Simulation summary

Crystal & Space group & Functional & Result \\
\hline
Mg1 Mo3 S4 & P-1, #2 & r²SCAN & closest Mo–S contact distance 2.40 Å; closest Mg–S contact distance 2.44 Å \\
SrBr2·2H2O & C2/m, #12 & r2SCAN+rVV10 & effective mass of holes at 12° to the a-axis 0.52 m₀; mh at 12° to the (001) plane normal 4.0 m₀ \\